{"formula": "CdSb2S3Br2", "sg": "C2/m", "xc": "hybrid DFT (HSE06)", "calculated bandgap energy [eV]": 2.14}
{"formula": "C10H12N2O5S", "sg": "P21", "xc": "r2SCAN+rVV10", "minimum H–N interatomic distance [Å]": 1.01, "minimum H–O interatomic distance [Å]": 1.02, "minimum C–H interatomic distance [Å]": 1.08, "minimum C–O interatomic distance [Å]": 1.22, "shortest C–C distance [Å]": 1.39, "minimum O–S interatomic distance [Å]": 1.44}
{"formula": "FeGeNi₂O₆", "sg": "P1", "xc": "r2SCAN+U", "incompressibility [GPa]": 213}
{"formula": "AsPt₅", "sg": "C2/m", "xc": "DFT (r2SCAN)", "absorption cross section per unit volume of a small sphere in water from 400 to 700 nm [μm²/μm³]": 14, "absorption cross section per unit volume of a small sphere in water from 700 to 1350 nm [μm²/μm³]": 3.7}
{"formula": "B₂Ca₃PdPt₆", "sg": "R3̄m", "xc": "DFT (r2SCAN)", "ρ × λ (worst axis) [×10⁻¹⁶ Ω m²]": 35.9}
{"formula": "Br₆CdInNp", "sg": "P3̄1c", "case": "237Np Mössbauer spectrum", "xc": "DFT (r2SCAN)", "Np Mössbauer isomer shift with respect to NpAl₂ [mm/s]": 28}
{"formula": "Cu₂Se", "sg": "P42₁2", "xc": "DFT (r2SCAN)", "ε_1 at 633 nm": 7.5, "imaginary relative permittivity (2nk) at 633 nm": 5.5}
{"formula": "I₆MgPu₂", "sg": "C2/m", "xc": "r2SCAN+rVV10", "magnetic moment at the Pu site [Bohr magnetons]": 5.39}